Computed values

According to r2SCAN+rVV10, Hg11TcTe4S8 in P1 has a bulk modulus of 52 GPa.

According to r2SCAN, the magnesium cadmium beryllium telluride MgCdBe2Te4 in I-42m has a bulk modulus of 47 GPa.

At the r2SCAN+rVV10 level, Tl15Sr16AuBr32Cl16 in P2 shows a bulk modulus of 23 GPa.

At the r2SCAN+rVV10 level, the nickel titanium fluoride NiTiF8 in Pnma shows a bulk modulus of 45 GPa.

According to r2SCAN, MgSi2B12 in Cmc21 has a bulk modulus of 172 GPa.

According to r2SCAN+rVV10, brannerite-type MgV2O6 in C2/m has a bulk modulus of 93 GPa.

At the r2SCAN+rVV10 level, Nb4KrF22 in P1 shows a bulk modulus of 15 GPa.

At the r2SCAN level, NaNb4C2N3 in R-3m shows a bulk modulus of 207 GPa.

According to PBEsol, AcAl4 in I4/mmm has a bulk modulus of 70 GPa.

According to r2SCAN, the lithium strontium oxide Li4SrO in P4/nmm has a bulk modulus of 24 GPa.

At the r2SCAN level, CoIr3Ga4 intermetallic in Im-3m shows a bulk modulus of 223 GPa.

At the r2SCAN level, CuZnPS4 in I-4 shows a bulk modulus of 51 GPa.